DFT results

TlLiHgTe2 (space group I-4m2)
functional: PET-MAD-S 1.6 (machine-learned potential)
elastic stiffness c11: 42.57 GPa
elastic stiffness c12: 8.30 GPa
elastic stiffness c13: 14.46 GPa
elastic stiffness c33: 42.25 GPa
elastic stiffness c44: -3.46 GPa

PbMg<sub>4</sub>P<sub>2</sub>Sb<sub>2</sub> (space group No. 123)
functional: PET-OMat-S (machine-learned potential)
elastic stiffness c11: 73.53 GPa
elastic stiffness c12: 27.23 GPa
elastic stiffness c13: 26.27 GPa
elastic stiffness c33: 50.25 GPa
elastic stiffness c44: -8.87 GPa

KInSe2 (space group I-42d)
functional: PET-MAD-S 1.6+D3(BJ) (machine-learned potential)
remark: doubtful: the cell is unstable against strain in DFT
elastic stiffness c11: 60.99 GPa
elastic stiffness c12: 22.87 GPa
elastic stiffness c13: 16.32 GPa
elastic stiffness c33: 19.82 GPa
elastic stiffness c44: 9.73 GPa

ZnPb<sub>2</sub>Ge<sub>2</sub>O<sub>7</sub> (space group No. 113)
functional: MACE-MPA-0 (machine-learned potential)
elastic stiffness c11: 78.80 GPa
elastic stiffness c12: 68.73 GPa
elastic stiffness c13: 33.93 GPa
elastic stiffness c33: 97.33 GPa
elastic stiffness c44: -3.33 GPa

AgPdNb (space group No. 107), lattice parameters set to ZrPdAg values
functional: MACE-MPA-0 (machine-learned potential)
elastic stiffness c11: 77.62 GPa
elastic stiffness c12: 111.5 GPa
elastic stiffness c13: 71.30 GPa
elastic stiffness c33: 176.3 GPa
elastic stiffness c44: 61.05 GPa

CoCr<sub>2</sub>Ge (space group No. 123)
functional: GGA-PBEsol
remark: doubtful: the cell is unstable against strain in DFT
elastic stiffness c11: 255.1 GPa
elastic stiffness c12: 302.7 GPa
elastic stiffness c13: 186.4 GPa
elastic stiffness c33: 352.9 GPa
elastic stiffness c44: 118.2 GPa

SnMgSe<sub>2</sub> (space group No. 187), lattice parameters set to MgZnSe<sub>2</sub> values
functional: PET-MAD-S 1.6 (machine-learned potential)
elastic stiffness c11: 110.0 GPa
elastic stiffness c12: 184.6 GPa
elastic stiffness c13: 35.86 GPa
elastic stiffness c33: 162.6 GPa
elastic stiffness c44: 13.78 GPa

CaLaN (space group P4/nmm)
functional: SevenNet-0 (machine-learned potential)
remark: doubtful: it relaxed to a cell whose proportions differ from the given one's by over 8%
elastic stiffness c11: 27.68 GPa
elastic stiffness c12: 55.97 GPa
elastic stiffness c13: 16.93 GPa
elastic stiffness c33: 13.19 GPa
elastic stiffness c44: 9.20 GPa

Mg2Ga6N (space group Fm-3m)
functional: r²SCAN
elastic stiffness c11: 32.69 GPa
elastic stiffness c12: 52.39 GPa
elastic stiffness c44: -6.44 GPa

AlLaSe<sub>3</sub> (space group No. 167)
functional: GGA-PBEsol
remark: doubtful: the cell is unstable against strain in DFT
elastic stiffness c11: 93.36 GPa
elastic stiffness c12: 87.49 GPa
elastic stiffness c13: 51.12 GPa
elastic stiffness c33: 91.32 GPa
elastic stiffness c44: 4.69 GPa

RhCu<sub>2</sub>Cl<sub>6</sub> (space group No. 148)
functional: rVV10
remark: doubtful: the cell is unstable against strain in DFT
elastic stiffness c11: 27.71 GPa
elastic stiffness c12: 48.03 GPa
elastic stiffness c13: 10.72 GPa
elastic stiffness c33: 35.00 GPa
elastic stiffness c44: 5.69 GPa

CoAu2In2 (space group P-3m1)
functional: PET-OMat-S (machine-learned potential)
elastic stiffness c11: 84.57 GPa
elastic stiffness c12: 82.71 GPa
elastic stiffness c13: 50.27 GPa
elastic stiffness c33: 116.6 GPa
elastic stiffness c44: 16.39 GPa

CdPd<sub>2</sub>Sc (space group No. 225)
functional: SevenNet-l3i5 (machine-learned potential)
elastic stiffness c11: 115.8 GPa
elastic stiffness c12: 119.0 GPa
elastic stiffness c44: 36.88 GPa

CuAu2AgIn2 (space group R3m)
functional: PET-OMat-S (machine-learned potential)
elastic stiffness c11: 66.50 GPa
elastic stiffness c12: 71.04 GPa
elastic stiffness c13: 70.00 GPa
elastic stiffness c33: 80.34 GPa
elastic stiffness c44: 1.53 GPa

Co<sub>2</sub>La<sub>2</sub>Si (space group No. 166)
functional: GGA-PBEsol
remark: doubtful: the cell is unstable against strain in DFT
elastic stiffness c11: 63.62 GPa
elastic stiffness c12: 74.45 GPa
elastic stiffness c13: 3.63 GPa
elastic stiffness c33: 43.05 GPa
elastic stiffness c44: -7.66 GPa

WYN<sub>3</sub> (space group No. 161)
functional: r²SCAN
elastic stiffness c11: 388.4 GPa
elastic stiffness c12: 183.3 GPa
elastic stiffness c13: 102.3 GPa
elastic stiffness c33: 210.8 GPa
elastic stiffness c44: 25.74 GPa